First-principles data

* underdense amorphous InGaZnO$_4$ of density 4.75 g/cm³, O atom (neighbours Ga at 1.78 Å (which has 4 O), Zn at 1.92 Å (4 O), Zn at 1.94 Å (3 O); 2.42 Å from the defect) at an O vacancy holding two H (charge +1; as two H on metals; the missing O was bonded to 1 In and 3 Zn; nearest metals Zn at 1.8 Å, In at 2.0 Å, Zn at 2.1 Å, Zn at 3.0 Å and Zn at 3.1 Å): LAK on r2SCAN geometries (remark: a learned potential made the glass; the structure isn't a minimum in HSE06; this form is never the stable one in HSE06) spin-up minus spin-down s-electron count in the atomic PAW sphere 0.004 electrons, atomic p spin population (PAW sphere) 0.115 electrons
* amorphous In-Ga-Zn oxide (In:Ga:Zn = 1:3:6), In atom (neighbours O at 2.08, 2.15, 2.18, 2.24, 2.27 and 2.28 Å; nearest metal Ga at 3.01 Å; 4.54 Å from the defect) at an O vacancy (charge +1; the missing O was bonded to 1 Ga and 3 Zn; nearest metals Zn at 2.1 Å, Zn at 2.2 Å, Zn at 2.5 Å, Ga at 2.5 Å and Ga at 3.1 Å): r2SCAN meta-GGA (remark: a learned potential made the glass; this form is never the stable one in HSE06) spin-up minus spin-down s-electron count in the atomic PAW sphere -0.001 electrons, atomic p spin population (PAW sphere) -0.001 electrons, n$_d$↑ − n$_d$↓ in the atom's PAW sphere 0.000 electrons
* amorphous Ga-Zn oxide (Ga:Zn = 1:1), Zn atom (neighbours O at 1.99, 2.03, 2.05, 2.12 and 2.21 Å; nearest metal Ga at 2.97 Å; 4.72 Å from the defect) at an O vacancy (charge +1; the missing O was bonded to 2 Ga and 1 Zn; nearest metals Ga at 1.7 Å, Ga at 2.9 Å, Zn at 3.0 Å, Ga at 3.0 Å and Ga at 3.7 Å): r2SCAN meta-GGA (remark: a learned potential made the glass; this form is never the stable one in HSE06) spin-up minus spin-down s-electron count in the atomic PAW sphere 0.003 electrons, atomic p spin population (PAW sphere) 0.001 electrons, n$_d$↑ − n$_d$↓ in the atom's PAW sphere 0.001 electrons
* amorphous InGaZnO_x (In/Ga/Zn molar ratio 1/1/2), In atom (neighbours O at 2.11, 2.11, 2.11 and 2.17 Å; nearest metal Zn at 3.07 Å; 2.05 Å from the defect) with the most spin in its sphere at an O vacancy (charge +1; the missing O was bonded to 1 In, 1 Ga and 2 Zn; nearest metals Zn at 1.8 Å, In at 2.0 Å, Zn at 2.3 Å, Ga at 2.5 Å and Zn at 3.2 Å): r2SCAN meta-GGA (remark: a learned potential made the glass; it may ionize in a larger cell; this form is never the stable one in HSE06) spin-up minus spin-down s-electron count in the atomic PAW sphere 0.073 electrons, atomic p spin population (PAW sphere) 0.038 electrons, n$_d$↑ − n$_d$↓ in the atom's PAW sphere 0.010 electrons